Calculated properties

- Ruddlesden-Popper Sr5Ti4O13 with 2 Sn for Ti in 2 formula units, lowest arrangement found, stress-free, space group Cc, the ideal Ruddlesden-Popper cell's axes a ≤ b, single domain at 0 K and fixed strain: LDA (remark: the same calculation in r2SCAN+rVV10 missed its lab check; functionals disagree on whether it's polar; the cell is polar, so this may be a frozen ferroelectric's response) permittivity between fields of ±1 MV/cm (along b) 117, polarization induced by 1 MV/cm (along b, in the stiffer sense) 8.73 μC/cm², energy density stored at 1 MV/cm (along b, in the stiffer sense) 3.88 J/cm³, polarization induced by 1 MV/cm (along b, in the softer sense) 11.84 μC/cm², energy density stored at 1 MV/cm (along b, in the softer sense) 4.86 J/cm³
- anatase TiO2 supercell of 16 formula units with 1 Zn and 1 W substituting for Ti, most stable ordering found, fully relaxed to zero stress, SG Pmm2, axes of the undistorted anatase cell with a ≤ b, monodomain at 0 K, constant strain: r2SCAN+rVV10 with PBEsol's Born charges and ε∞ (remark: this method missed its lab check) permittivity between fields of ±1 MV/cm (along a) 65.1, polarization induced by 1 MV/cm (along a) 5.67 μC/cm², energy density stored at 1 MV/cm (along a) 2.74 J/cm³
- (001) SrTiO3/SrHfO3 perovskite SL, 2 and 2 cation planes in turn, stress-free, space group Pmc21, pseudocubic axes a ≤ b, single domain at 0 K and fixed strain: PBEsol (remark: the same calculation in r2SCAN+rVV10 missed its lab check; the cell is polar, so this may be a frozen ferroelectric's response; omits the quantum motion that keeps real SrTiO3 non-polar) permittivity between fields of ±1 MV/cm (normal to the layers) 47.1, polarization induced by 1 MV/cm (normal to the layers) 4.09 μC/cm², energy density stored at 1 MV/cm (normal to the layers) 2.03 J/cm³
- rock-salt MgO with 1 Sc and 1 Li on Mg sites in a 16-formula-unit supercell, most stable ordering found, relaxed to zero stress, space group I4/mmm, pc axes ordered a ≤ b ≤ c, single domain at 0 K, clamped lattice: r2SCAN+rVV10 with PBEsol's Born charges and ε∞ (remark: not checked against measurements; r2SCAN+rVV10 misses the rise in permittivity seen in real (Be,Mg)O films) permittivity between fields of ±1 MV/cm (along c) 10.7, polarization induced by 1 MV/cm (along c) 0.86 μC/cm², energy density stored at 1 MV/cm (along c) 0.43 J/cm³